Computed values

With r2SCAN+rVV10, we obtain for BaNaBSe3 [C2/m, monoclinic] a CBM effective mass of 1.20 mₑ. With r²SCAN, we obtain for Zn2AuNb [P4/mmm, tetragonal] an absolute value of eQV_zz/h at the zinc nucleus of 6.09 MHz and a highest pure quadrupole resonance frequency of zinc of 1.83 MHz. Calculations on Ga2Zn3Ba2 [C2/m, monoclinic] with r²SCAN yield a n(Ba 5p) per atom summed over filled states of 6.0, an occupied Ba 5p band center relative to the Fermi level of -13.89 eV, a n(Zn 3d) per atom summed over filled states of 10, an occupied Zn 3d band center relative to the Fermi level of -7.45 eV, a n(Ga 4s) per atom summed over filled states of 1.6 and an occupied Ga 4s band center relative to the Fermi level of -5.86 eV. With r²SCAN, we obtain for Mg5CaAs4 [P-3m1, trigonal] an E_f of -0.95 eV per atom. With r²SCAN, we obtain for RuNiP6 [C2/m, monoclinic] a bulk modulus B_0 of 149 GPa. With r²SCAN, we obtain for Cu2LuGdO2Te2 [P4mm, tetragonal] a spacing between the uppermost valence band and the next one of like spin of 0.00 eV. With r²SCAN, we obtain for Au6AgCa2 [P-3m1, trigonal] an unscreened plasma frequency of 5.13 eV, a root-mean-square Fermi velocity of 7.27 ×10⁵ m/s, a ρλ of 14.9 ×10⁻¹⁶ Ω m², a smallest principal plasma frequency of 4.43 eV, a maximum plasma energy ħω_p of 5.45 eV and an electrical resistivity times electron mean free path (ρ·λ) for transport along the best axis of 13.4 ×10⁻¹⁶ Ω m². With r2SCAN+rVV10, we obtain for GaIrCaBa [R3m, rhombohedral] a hyperbolic bandwidth of 0.00 eV and an absorptive part ε_2 of the interband dielectric function averaged from 800 to 2500 nm of 36. Calculations on C3H4ON2S [P-1, triclinic] with r2SCAN+rVV10 shifted to the HSE06 gap yield a RI (long-wavelength limit) of 1.86, a high-frequency dielectric constant of 3.47, a refractive index at 589 nm of 1.92, an optical birefringence (λ → ∞) of 0.527, a birefringence at a wavelength of 589 nm of 0.609 and a V_d of 19. Calculations on Ga9PdSc2 [P4/mmm, tetragonal] with r²SCAN (remark: metallic, and in good metals electrons carry most of the heat) yield a B/G of 2.62, a compressional wave velocity of 4.36 km/s, a transverse elastic wave velocity v_t of 2.19 km/s, an average acoustic velocity of 2.46 km/s, a θ_D of 287 K and a lower limit of lattice thermal conductivity of 0.75 W/mK. With r²SCAN, we obtain for Rb2KScF6 [P21/c] a G-modulus of 13.9 GPa, a Young's modulus of elasticity of 37.3 GPa, a Poisson's coefficient ν of 0.34, a density of 3.36 g/cm3, a hydrostatic bulk modulus of 38.3 GPa and an A^U of 0.74. With r²SCAN, we obtain for V5KSe8 [Cm, monoclinic] a net magnetic moment μ of 0.71 μ_B/atom.